Simulation summary

hexagonal PdSc2 [P-62m, hexagonal] by DFT-r2SCAN → reflectance (λ = 450 nm) 40 %, reflectance (λ = 550 nm) 39 %, reflectance (λ = 633 nm) 43 %, reflectance (λ = 650 nm) 45 %
rhombohedral KS2Zr [R-3m, rhombohedral] by DFT-r2SCAN → C11 120 GPa, C12 31.1 GPa, C13 35.8 GPa, C33 107 GPa, C44 41.7 GPa, C14 18.0 GPa
tetragonal BaEu [P4/nmm, tetragonal] by DFT-r2SCAN → Ba 5d contribution to N(EF) in states per eV per Ba atom 0.82, Eu 5d contribution to N(EF) in states per eV per Eu atom 0.54, Eu 4f contribution to N(EF) in states per eV per Eu atom 0.12
ScIrGa2 [Cmcm] by DFT-r2SCAN → C11 219 GPa, C12 98.2 GPa, C13 127 GPa, C22 216 GPa, C23 97.9 GPa, C33 133 GPa
rhombohedral Be17Nb2 [R-3m, rhombohedral] by DFT-r2SCAN → ε2^inter(0.5 eV) 39, ε2^inter(0.75 eV) 45, ε2^inter(1 eV) 35, ε2^inter(1.25 eV) 28, ε2^inter(1.5 eV) 20, ε2^inter(2 eV) 19
hexagonal As3Ca5O14 [P6_3/m, hexagonal] by DFT-r2SCAN → first-neighbor distance r(O–O) 1.31 Å, minimum As–O interatomic distance 1.67 Å, minimum Ca–O interatomic distance 2.34 Å
orthorhombic AuLa6Pd2 [Immm, orthorhombic] by DFT-r2SCAN → number of 5d electrons per lanthanum atom in filled states 2.2, occupied La 5d band centre relative to EF -1.49 eV, number of 4f electrons per lanthanum atom in filled states 0.1, occupied La 4f band centre relative to EF -1.64 eV, number of 4d electrons per palladium atom in filled states 9.2, occupied Pd 4d band centre relative to EF -3.62 eV
tetragonal AlPd14Sn [P4/mmm, tetragonal] by DFT-r2SCAN → g(EF) 0.87 per eV per atom
orthorhombic Ag7Pd5Sr [Imm2, orthorhombic] by DFT-r2SCAN → average volume of strontium atoms by Bader partitioning 18.3 Å³, average volume of palladium atoms by Bader partitioning 17.9 Å³, average volume of silver atoms by Bader partitioning 18.2 Å³
tetragonal Cu5TaZn4 [P4/mmm, tetragonal] by DFT-r2SCAN → g(EF) 0.35 per eV per atom
tetragonal Ni12Si3V [P4/mmm, tetragonal] by DFT-r2SCAN → Vzz(V) 2.03 ×10²¹ V/m², EFG asymmetry parameter η at the V site 0.00, unsigned quadrupole coupling constant (QCC) of V 2.55 MHz, highest V NQR frequency 0.547 MHz
AcBiPa2O8 [Pmmm] by DFT-r2SCAN → m*h,b 0.55 m₀, hole effective mass along a 1.2 m₀, effective hole mass along the crystallographic c axis 1.4 m₀